HfZrNb2O8 (Pmm2), +0.75% biaxial strain in the (001) plane
functional: DFT (PBEsol)
remark: doubtful: the average over energy may be far from the value at the Fermi level itself, and can even change the other way
DOS near E_F (about ±0.4 eV): 0.508 states/eV per atom

rhombohedral Ti₈C₅ (R3̄m, rhombohedral), +1.5% biaxial strain in the (0001) plane, other dimensions held
functional: DFT (PBE)
DOS near E_F (about ±0.4 eV): 0.502 states/eV per atom

SbVS4 (P-6m2), no spin
functional: r2SCAN meta-GGA
remark: doubtful
DOS near E_F (about ±0.4 eV): 0.569 states/eV per atom

trigonal TiReS₃Se (P3m1, trigonal), -1% biaxial strain in the (0001) plane
functional: PBE+D3(BJ)
remark: doubtful
DOS near E_F (about ±0.4 eV): 0.571 states/eV per atom
spin polarization near the Fermi level: 11.53 %

rhombohedral B₁₃N₂, at 16 GPa
functional: WC
DOS near E_F (about ±0.4 eV): 0.173 states/eV per atom

rhombohedral Pd₃Ni₄ (R3m, rhombohedral), spins ferromagnetic
functional: DFT (PBEsol)
DOS near E_F (about ±0.4 eV): 1.504 states/eV per atom
spin polarization near the Fermi level: -56.45 %
largest atomic spin magnetic moment: 0.793 Bohr magnetons

tetragonal CoGa₃ (P4₂/mnm, tetragonal)
functional: DFT-LDA
remark: doubtful: the average over energy may be far from the value at the Fermi level itself, and can even change the other way
DOS near E_F (about ±0.4 eV): 0.344 states/eV per atom

Sn2Si4C3Ge3 (Cm)
functional: SCAN
DOS near E_F (about ±0.4 eV): 0.138 states/eV per atom

Ta3Hf5Si8 (Pmm2)
functional: r2SCAN meta-GGA
DOS near E_F (about ±0.4 eV): 0.451 states/eV per atom

hexagonal ordered Ta₀.₅Nb₀.₅P (P6̄, hexagonal)
functional: DFT (PBE)
remark: doubtful
DOS near E_F (about ±0.4 eV): 0.381 states/eV per atom

A7 antimony
functional: LDA+SOC
remark: doubtful
DOS near E_F (about ±0.4 eV): 0.182 states/eV per atom

hP12-WB2 (P63/mmc), -0.8% biaxial strain in the (10-10) plane
functional: DFT (PBEsol)
DOS near E_F (about ±0.4 eV): 0.265 states/eV per atom